crystal	symmetry	system	theory	E_strain [meV/atom]	average of the two in-plane principal stresses (tension taken as positive) [GPa]
ScInAl4N6	Cm	+1.5% biaxial strain in the (010) plane	PET-MAD-S 1.6 (machine-learned potential)	5.285	4.842